Crystal	Case	Method	Remark	Absolute vacuum-level difference between the two surfaces [eV]
a free-standing (011) film of 8 cation layers cut from monoclinic (P21/c) HfO2	with 1 H2O taken up on each face per 37 Å² cell	LDA on r2SCAN+rVV10 geometries	not checked against measurements; sensitive to the arrangement of H	0.00